Simulation summary

MACE-MPA-0 (machine-learned potential) run on ordered Sn₀.₅Ge₀.₅ (P6₃/mmc) finished: energy difference ΔE with respect to the I4̄m2 phase = 27.39 meV per atom
PET-OMAD-S (machine-learned potential) run on SiPb (P63/mmc) finished: energy difference ΔE with respect to the I4̄m2 phase = 35.79 meV per atom
DFT (PBE) run on wurtzite Si₀.₅Ge₀.₅ (P6₃mc) finished: energy difference ΔE with respect to the I4̄m2 phase = -283.0 meV per atom
GFN1-xTB (tight binding) run on ordered Si₀.₅Sn₀.₅ (P6₃/mmc) (remark: doubtful: it relaxed to a cell whose proportions differ from the given one's by over 8%) finished: energy difference ΔE with respect to the I4̄m2 phase = 23.37 meV per atom